Computed values

PBE run on InAl2P3 [P3m1], (11-20) surface, 4.0 Å thick layer finished: CBM depth below vacuum = 3.70 eV
revTPSS run on InGa2Al2As5 [Imm2], neutral V_Ga defect (site 2 of 2), periodic cell with 30 atoms finished: net spin magnetic moment per cell = 0.966 μ_B, largest local magnetic moment (spin contribution) = 0.092 μ_B
r²SCAN run on Sc2AsPO8 [I-4m2] finished: directionally averaged hole effective mass (harmonic mean) = 2.966 m0, arithmetic mean of the Voigt and Reuss shear moduli = 80.53 GPa, Hill-averaged Young's modulus = 207.9 GPa, Γ-point frequency of the computational cell's topmost phonon branch = 1058 1/cm, alloy formation enthalpy from the I41/amd parent compounds ScPO4 and ScAsO4 = 5.196 meV/atom, Poisson's ratio from the Hill-averaged bulk and shear moduli = 0.291
PBEsol run on MgSiP2O8 [Amm2], neutral V_P defect (site 2 of 2), 24-atom cell, chemical potentials of the pure elements finished: formation enthalpy = 12.86 eV
PBE run on γ-Nb5Si3, neutral V_Nb defect (15-fold site), 32-atom cell, Nb-rich growth conditions finished: formation enthalpy = 2.92 eV
TPSS run on TiO2, (001) film, t ≈ 9 Å, outermost O atoms replaced with Se finished: ionisation energy = 6.74 eV
PBE run on PdNiSi2, (010) film, ca. 11 Å thick, in the ordered crystal's own setting finished: DOS near EF (about ±0.2 eV) = 0.369 states/eV per atom
HSE06 run on ordered InP0.5As0.5 [R3m], (11-20) surface, 4.3 Å thick layer finished: calculated lowest direct bandgap = 2.364 eV